## GaMo3Si5 (I4mm, no. 107), (001)-oriented surface
RPBE results
remark: on the Si side of (001), C next to Mo and Si, O to Si
Ea(CO(g) dissociative adsorption, RPBE): 0.46 eV
activation barrier Ea for CO(ads) dissociation calculated with the RPBE functional: 0.82 eV
RPBE transition-state energy for CO dissociation: 0.46 eV
RPBE dissociative adsorption energy of CO (adjacent fragments): -1.46 eV